Computed values

Compound, System, Theory, Remark, Free-surface segregation energy from a substitutional site in bulk Au (negative if bound) (solute left where the cleavage finds it) [eV]
Sn at the Σ7 (321)[-111] symmetric tilt grain boundary in fcc Au, one solute atom per 0.95 nm², DFT-r2SCAN, not checked against measurements, -0.89